Computed values

Q: What does r2SCAN give for Al on the Hf site next to Ti on the Hf site (Al_Hf–Ti_Hf) in HfO2 (hafnium oxide) (space group Pca2_1) (in its lowest form at each charge) (remark: the pair may not be bound; not checked against measurements)?
A: The relaxation volume for q = -3, EF at the VBM is 3.0 Å³ and the charge-state -3 relaxation volume, Fermi level pinned to the conduction band edge is -2.3 Å³.

Task: estimate the HSE06 result for F on the O site next to Zr on the Y site (F_O–Zr_Y) in C-type yttrium oxide (in its lowest form at each charge) (remark: not checked against measurements).
Answer: relaxation volume for q = +1, EF at the VBM -2.2 Å³ and charge-state +1 relaxation volume, Fermi level pinned to the conduction band edge 2.4 Å³

Q: What does r2SCAN give for Cr on the Ta site next to the Ta vacancy (Cr_Ta–V_Ta) in θ-tantalum nitride (in the lowest form on its migration path) (remark: a doubtful electronic state; not checked against measurements)?
A: The Ω_rel is -5.8 Å³, the local magnetic moment on the solute atom is 2.4 μB and the ΔM_tot (defective minus pristine cell) is 2.7 μB.

Task: estimate the r2SCAN result for interstitial H in NiSi2 (space group Fm-3m) (most stable site, H next to 8 Si and 6 Ni) (remark: rough, from a coarse k-mesh).
Answer: Ω_rel -0.3 Å³

Q: What does DD-r²SCAN give for Be on the B site next to the B vacancy (Be_B–V_B) in BN (boron nitride) (space group F-43m) (in its lowest form at each charge) (remark: the spin is unsure; not checked against measurements)?
A: The V_rel (q = 0) is 5.0 Å³, the lowest (most negative or least positive) strain derivative of the formation energy among defect orientations, (001) biaxial tension, q = 0 is -218 meV/%, the (dE_f/dε_∥)_max over orientations, (001) biaxial strain, tension positive, q = 0 is -172 meV/%, the dE_f/dε for uniaxial stress ∥ [110] (ε > 0 in tension, q = 0, min. over orientations) is -123 meV/% and the maximum ∂E_form/∂ε over orientations, uniaxial tension along [110] with lateral relaxation, charge state 0 is -50 meV/%.

Task: estimate the r2SCAN result for boron trapped by the niobium vacancy in Nb4N3 (space group I4/mmm) (the lowest of the inequivalent Nb sites, B next to 5 Nb) (remark: rough, from a coarse k-mesh).
Answer: Ω_rel 0.4 Å³

Task: estimate the HSE06 result for a substitutional In impurity next to a substitutional Pt impurity (In_Si–Pt_Si) in diamond cubic silicon (in its lowest form at each charge).
Answer: relaxation volume for q = +1, EF at the VBM 10.3 Å³, charge-state +1 relaxation volume, Fermi level pinned to the conduction band edge 7.5 Å³, linear strain dependence of the formation energy under in-plane biaxial tension on (001), defect charge +1, Fermi level pinned at the valence band edge -79 meV/%, strain sensitivity of the defect formation energy under [110] uniaxial tensile stress, signed minimum over orientations (q = +1, Fermi level at VBM) -45 meV/% and strain coefficient of the formation energy (tension positive) for uniaxial loading along [110] with free lateral relaxation, most positive over orientations, charge +1, Fermi level at EV -29 meV/%

Task: estimate the r2SCAN result for Mn on the Zn site (Mn_Zn) in zincblende zinc selenide (in its lowest form at each charge) (remark: not checked against measurements).
Answer: V_rel (q = 0) 4.9 Å³, biaxial strain coefficient of the formation energy, (001) plane, tensile strain positive, charge state q = 0 -17 meV/% and strain derivative of the defect formation energy under uniaxial tension along [110], charge state 0 -8 meV/%

Task: estimate the HSE06 result for As on the Si site next to Ti on the Si site (As_Si–Ti_Si) in 4H-silicon carbide (space group P6_3mc) (in its lowest form at each charge) (remark: not checked against measurements).
Answer: V_rel (q = 0) 9.0 Å³, biaxial strain coefficient of the formation energy, (001) plane, tensile strain positive, charge state q = 0 -282 meV/%, dE_f/dε for uniaxial stress ∥ [100] (ε > 0 in tension, q = 0, min. over orientations) -128 meV/% and maximum ∂E_form/∂ε over orientations, uniaxial tension along [100] with lateral relaxation, charge state 0 -104 meV/%

Task: estimate the DD-r²SCAN result for Cd on Ga's site next to interstitial H in wurtzite GaN (space group P63mc) (in its lowest form at each charge) (remark: not checked against measurements).
Answer: V_rel (q = 0) 11.0 Å³, biaxial strain coefficient of the formation energy, (001) plane, tensile strain positive, charge state q = 0 -204 meV/%, dE_f/dε for uniaxial stress ∥ [100] (ε > 0 in tension, q = 0, min. over orientations) -94 meV/% and maximum ∂E_form/∂ε over orientations, uniaxial tension along [100] with lateral relaxation, charge state 0 -56 meV/%

Q: What does DD-r²SCAN give for Ca on the Al site next to F on the O site (Ca_Al–F_O) in α-alumina (in its lowest form at each charge) (remark: not checked against measurements)?
A: The relaxation volume for q = +1, EF at the VBM is 13.0 Å³ and the charge-state +1 relaxation volume, Fermi level pinned to the conduction band edge is 21.1 Å³.

Q: What does DD-r²SCAN give for the Ga vacancy next to interstitial H (V_Ga–H_i) in zincblende gallium antimonide (space group F-43m) (in its lowest form at each charge) (remark: not checked against measurements)?
A: The relaxation volume for q = -2, EF at the VBM is -11.4 Å³, the charge-state -2 relaxation volume, Fermi level pinned to the conduction band edge is -57.8 Å³, the linear strain dependence of the formation energy under in-plane biaxial tension on (001), defect charge -2, Fermi level pinned at the valence band edge is 45 meV/%, the strain sensitivity of the defect formation energy under [110] uniaxial tensile stress, signed minimum over orientations (q = -2, Fermi level at VBM) is 17 meV/% and the strain coefficient of the formation energy (tension positive) for uniaxial loading along [110] with free lateral relaxation, most positive over orientations, charge -2, Fermi level at EV is 27 meV/%.

Q: What does r2SCAN give for Br trapped at a vacancy of Si in Ni2Si (space group Pnma) (Br next to 10 Ni) (remark: rough, from a coarse k-mesh)?
A: The Ω_rel is 9.5 Å³.

Q: What does DD-r²SCAN give for N on the O site next to the Al vacancy (N_O–V_Al) in rhombohedral perovskite lanthanum aluminate (in its lowest form at each charge) (remark: rough, as the host's stress is far from linear; not checked against measurements)?
A: The relaxation volume for q = +1, EF at the VBM is 5.3 Å³ and the charge-state +1 relaxation volume, Fermi level pinned to the conduction band edge is 3.9 Å³.

Q: What does HSEsol give for Al on the Zn site next to Cu on the Zn site (Al_Zn–Cu_Zn) in wurtzite zinc oxide (space group P6_3mc) (in its lowest form at each charge) (remark: not checked against measurements)?
A: The relaxation volume for q = +1, EF at the VBM is -2.1 Å³, the charge-state +1 relaxation volume, Fermi level pinned to the conduction band edge is 0.2 Å³, the linear strain dependence of the formation energy under in-plane biaxial tension on (001), defect charge +1, Fermi level pinned at the valence band edge is -10 meV/%, the strain sensitivity of the defect formation energy under [100] uniaxial tensile stress, signed minimum over orientations (q = +1, Fermi level at VBM) is -20 meV/% and the strain coefficient of the formation energy (tension positive) for uniaxial loading along [100] with free lateral relaxation, most positive over orientations, charge +1, Fermi level at EV is 6 meV/%.

Q: What does DD-r²SCAN give for a substitutional Sn impurity next to interstitial H (Sn_C–H_i) in cubic diamond (carbon) (in its lowest form at each charge) (remark: the pair may not be bound)?
A: The relaxation volume for q = -1, EF at the VBM is 21.8 Å³, the charge-state -1 relaxation volume, Fermi level pinned to the conduction band edge is 20.9 Å³, the minimum dE_f/dε over defect orientations for biaxial tensile strain in the (001) plane, q = -1, EF at the VBM is -1248 meV/%, the max. slope of formation energy vs. (001) biaxial tensile strain across orientational variants of the defect, q = -1, EF = VBM is -927 meV/%, the strain sensitivity of the defect formation energy under [110] uniaxial tensile stress, signed minimum over orientations (q = -1, Fermi level at VBM) is -758 meV/% and the strain coefficient of the formation energy (tension positive) for uniaxial loading along [110] with free lateral relaxation, most positive over orientations, charge -1, Fermi level at EV is -445 meV/%.

Task: estimate the r2SCAN result for a vacancy of O next to a vacancy of Si in α-quartz SiO2 (space group P3221) (in its lowest form at each charge) (remark: depends on the cell's size; not checked against measurements).
Answer: relaxation volume for q = -2, EF at the VBM -60.0 Å³, charge-state -2 relaxation volume, Fermi level pinned to the conduction band edge -89.9 Å³, linear strain dependence of the formation energy under in-plane biaxial tension on (001), defect charge -2, Fermi level pinned at the valence band edge 267 meV/%, strain sensitivity of the defect formation energy under [100] uniaxial tensile stress, signed minimum over orientations (q = -2, Fermi level at VBM) -33 meV/% and strain coefficient of the formation energy (tension positive) for uniaxial loading along [100] with free lateral relaxation, most positive over orientations, charge -2, Fermi level at EV 327 meV/%

Task: estimate the r2SCAN result for interstitial B (B_i) in AuAl2 (purple plague) (space group Fm-3m) (most stable site, B takes a site of Au and pushes that atom out, B next to 8 Al, host Au displaced off the lattice sites) (remark: rough, from a coarse k-mesh).
Answer: Ω_rel -5.3 Å³

Q: What does DD-r²SCAN give for Cl on the O site next to Nb on the Zr site (Cl_O–Nb_Zr) in monoclinic zirconia (in its lowest form at each charge) (remark: not checked against measurements)?
A: The V_rel (q = 0) is 1.5 Å³.

Task: estimate the r2SCAN result for B trapped at a vacancy of Mo in MoP (space group P-6m2) (B next to 3 P and 3 Mo) (remark: rough, from a coarse k-mesh).
Answer: Ω_rel 0.7 Å³

Q: What does DD-r²SCAN give for an As antisite on the B site next to Be on the B site (As_B–Be_B) in c-boron arsenide (in its lowest form at each charge) (remark: not checked against measurements)?
A: The relaxation volume for q = +1, EF at the VBM is 22.0 Å³, the charge-state +1 relaxation volume, Fermi level pinned to the conduction band edge is 21.0 Å³, the minimum dE_f/dε over defect orientations for biaxial tensile strain in the (001) plane, q = +1, EF at the VBM is -311 meV/%, the max. slope of formation energy vs. (001) biaxial tensile strain across orientational variants of the defect, q = +1, EF = VBM is -296 meV/%, the strain sensitivity of the defect formation energy under [110] uniaxial tensile stress, signed minimum over orientations (q = +1, Fermi level at VBM) is -155 meV/% and the strain coefficient of the formation energy (tension positive) for uniaxial loading along [110] with free lateral relaxation, most positive over orientations, charge +1, Fermi level at EV is -138 meV/%.

Task: estimate the r2SCAN result for interstitial Fe (Fe_i) in zircon-type ZrSiO4 (in the lowest form on its migration path) (remark: not checked against measurements).
Answer: relaxation volume for q = +3, EF at the VBM 12.2 Å³ and charge-state +3 relaxation volume, Fermi level pinned to the conduction band edge 25.4 Å³

Task: estimate the r2SCAN result for S on the O site next to Zn on the Ga site (S_O–Zn_Ga) in β-gallium oxide (space group C2/m) (in its lowest form at each charge) (remark: not checked against measurements).
Answer: relaxation volume for q = +1, EF at the VBM 12.0 Å³, charge-state +1 relaxation volume, Fermi level pinned to the conduction band edge 19.2 Å³, linear strain dependence of the formation energy under in-plane biaxial tension on (001), defect charge +1, Fermi level pinned at the valence band edge -130 meV/% and first derivative of the defect formation energy with respect to tensile strain, [100] uniaxial stress, q = +1, Fermi level pinned at the top of the valence band 17 meV/%

Task: estimate the DD-r²SCAN result for Hf on the La site next to interstitial H (Hf_La–H_i) in hexagonal lanthanum oxide (space group P-3m1) (in its lowest form at each charge) (remark: not checked against measurements).
Answer: V_rel (q = 0) 0.3 Å³, biaxial strain coefficient of the formation energy, (001) plane, tensile strain positive, charge state q = 0 114 meV/%, dE_f/dε for uniaxial stress ∥ [100] (ε > 0 in tension, q = 0, min. over orientations) -3 meV/% and maximum ∂E_form/∂ε over orientations, uniaxial tension along [100] with lateral relaxation, charge state 0 34 meV/%

Q: What does r2SCAN give for interstitial F in V (space group Im-3m) (most stable site, F next to 6 V) (remark: run without spin, though r2SCAN would give the crystal moments; rough, from a coarse k-mesh)?
A: The Ω_rel is 8.3 Å³.

Task: estimate the DD-r²SCAN result for Be on Ga's site in CuAu-I ordered InGaAs2 (space group P-4m2) (an ordered alloy, in its lowest form at each charge) (remark: not checked against measurements).
Answer: relaxation volume for q = -1, EF at the VBM -13.6 Å³, charge-state -1 relaxation volume, Fermi level pinned to the conduction band edge -29.5 Å³, linear strain dependence of the formation energy under in-plane biaxial tension on (001), defect charge -1, Fermi level pinned at the valence band edge 93 meV/% and uniaxial-stress strain coefficient of the formation energy along [100], indexed in the tetragonal cell, tensile strain positive, q = -1, Fermi energy at the valence-band edge 46 meV/%

Task: estimate the PBEsol result for Be on the Ta site (Be_Ta) in rocksalt tantalum carbide (remark: not checked against measurements).
Answer: Ω_rel -3.1 Å³, rate of change of formation energy with (001) in-plane biaxial tensile strain 111 meV/% and formation energy change per unit tensile strain under [100] uniaxial stress 48 meV/%

Task: estimate the r2SCAN result for Co on the Sn site (Co_Sn) in tetragonal rutile tin dioxide (in its lowest form at each charge) (remark: the spin is unsure; not checked against measurements).
Answer: relaxation volume for q = +1, EF at the VBM -10.3 Å³ and charge-state +1 relaxation volume, Fermi level pinned to the conduction band edge -1.8 Å³

Q: What does DD-r²SCAN give for F on the O site next to La on the Hf site (F_O–La_Hf) in ordered Hf0.5Zr0.5O2 (space group Pc) (an ordered alloy, in its lowest form at each charge) (remark: not checked against measurements)?
A: The relaxation volume for q = -1, EF at the VBM is 16.6 Å³ and the charge-state -1 relaxation volume, Fermi level pinned to the conduction band edge is 14.5 Å³.

Q: What does DD-r²SCAN give for Mg on the In site (Mg_In) in zincblende indium phosphide (in its lowest form at each charge)?
A: The relaxation volume for q = -1, EF at the VBM is -2.8 Å³, the charge-state -1 relaxation volume, Fermi level pinned to the conduction band edge is -16.9 Å³, the linear strain dependence of the formation energy under in-plane biaxial tension on (001), defect charge -1, Fermi level pinned at the valence band edge is 11 meV/% and the first derivative of the defect formation energy with respect to tensile strain, [110] uniaxial stress, q = -1, Fermi level pinned at the top of the valence band is 6 meV/%.

Q: What does HSE06 give for Al on Ge's site next to S on Ge's site in diamond-cubic Ge (space group Fd-3m) (in its lowest form at each charge)?
A: The relaxation volume for q = +1, EF at the VBM is 1.9 Å³, the charge-state +1 relaxation volume, Fermi level pinned to the conduction band edge is 10.0 Å³, the linear strain dependence of the formation energy under in-plane biaxial tension on (001), defect charge +1, Fermi level pinned at the valence band edge is -11 meV/%, the strain sensitivity of the defect formation energy under [110] uniaxial tensile stress, signed minimum over orientations (q = +1, Fermi level at VBM) is -11 meV/% and the strain coefficient of the formation energy (tension positive) for uniaxial loading along [110] with free lateral relaxation, most positive over orientations, charge +1, Fermi level at EV is 0 meV/%.

Task: estimate the r2SCAN result for interstitial C next to the Hf vacancy (C_i–V_Hf) in Al3Hf (space group I4/mmm) (D022 structure) (remark: probably only metastable against splitting into two defects).
Answer: defect relaxation volume (256-site supercell) -1.3 Å³, nearest defect atom–Al distance 1.95 angstrom, d(C–vac) 1.85 angstrom and net atomic charge of the C defect atom from Bader analysis -2.99 e